Simulation summary

rhombohedral scandium gallium magnesium oxide (ScGaMgO4) [R3m]
functional: r²SCAN+rVV10
effective mass of electrons: 0.42 mₑ

rhombohedral GeScSbS4 [R3m]
functional: LDA
average volume per atom: 21 A^3/atom

rhombohedral Ru-Rh compound RuRh [R-3m]
functional: r²SCAN
remark: doubtful: the average over energy may be far from the value at the Fermi level itself, and can even change the other way
near-Fermi-level density of states (DOS, window half-width ≈ 0.2 eV): 0.982 states/eV per atom

Ta3N5 [Cmcm], -3.6% biaxial strain in the (001) plane, other dimensions held
functional: CHGNet 0.3.0+D3(BJ) (machine-learned potential)
strain energy Es: 67.54 meV per atom
half-trace of the in-plane stress tensor (compression negative): -26.75 GPa

wurtzite SnC [P63mc]
functional: PBEsol
remark: without LO-TO splitting
highest-frequency Γ mode without LO–TO splitting: 636 cm^-1

rhombohedral ordered In0.5Ga0.5As [R-3m]
functional: CHGNet 0.3.0 (machine-learned potential)
minimum optical phonon frequency ω_min at the Γ point (imaginary modes negative): -114.6 cm^-1

orthorhombic ordered RbCl0.6Br0.4 [Immm]
functional: HSE06@PBE
calculated direct gap Eg,dir: 5.676 eV

rhombohedral ZnSiN2 [R3m]
functional: PBE+D2
minimum optical phonon frequency ω_min at the Γ point (imaginary modes negative): 162.2 cm^-1

cubic Co-Cu-Al compound CoCuAl2 [Fm-3m], using the RhCuAl2 cell parameters
functional: PBEsol
calculated band-gap energy: 0.0 eV

rhombohedral ordered ZnIn0.5Al1.5O4 [R-3m], under an applied pressure of 8 GPa
functional: PBE
calculated band-gap energy: 2.9 eV

Ti3C2Ge MAX phase, under an applied pressure of 3 GPa
functional: r²SCAN
near-Fermi-level density of states (DOS, window half-width ≈ 0.4 eV): 0.298 states/eV per atom

tetragonal sodium gold sulfide (NaAuS2) [I4_1/amd]
functional: PET-MAD-S 1.6 (machine-learned potential)
E_form: -0.5 eV per atom